Within DFT (r2SCAN), YGaAl2N4 in Cm is found to have an E_form of -1.26 eV atom⁻¹.

Ag2InAlTe4 in I-4 was studied in DFT (PBEsol), where its θ_D from the mean sound velocity equals 176.5 K.

SrInAlTe2Se2 in Pnc2 was studied in PET-MAD-S 1.6 (machine-learned potential), where its compression modulus equals 26 GPa.

Within hybrid DFT (HSE06), LuMgNO in P4/mmm (biaxially strained by +1% in the (110) plane) is found to have a theoretical minimum direct energy gap of 2.090 eV.

Ca2SnO4 in Pbam was studied in r2SCAN+D3(BJ)-ATM (remark: without LO-TO splitting), where its top zone-centre optical mode equals 628 cm⁻¹.

Zr3Au6Fe2Co in C2/m (using the Zr3Ir6Fe2Co cell parameters) was studied in DFT (r2SCAN), where its DOS near E_F (about ±0.4 eV) equals 0.595 states/eV per atom.

Within mBEEF, LaZnAuAg in R3m is found to have a mean atomic volume of 22.3 A^3/atom.

RuNiAgAl2 in I4mm (+2.25% biaxial strain in the (001) plane) was studied in DFT (r2SCAN), where its mean atomic volume equals 13.9 A^3/atom.

Within DFT (PBEsol), CaZn3SeTeS2 in Pmm2 (remark: doubtful) is found to have a harmonic average of the effective mass of holes over crystal directions of 0.429 m0.

ordered Ba0.5Sr0.5 in Pm-3m was studied in DFT (PBEsol), where its DOS near E_F (about ±0.2 eV) equals 1.333 states/eV per atom, its avg. Fermi velocity v_F equals 2.966 10⁵ m/s, its G_VRH equals 6.46 GPa, its VRH Young's modulus equals 16.15 GPa, its C11 equals 14.01 GPa and its C12 equals 9.11 GPa.

Within hybrid DFT (HSE06), In2GaAl3As6 in P-4m2 (using the In2GaAl3Sb6 cell parameters) is found to have a theoretical band gap of 0.00 eV.

Within hybrid DFT (HSE06), Au5Cu in P-62m (remark: doubtful: it includes the strain energy of another functional's geometry) is found to have an E_form of -0.01 eV atom⁻¹.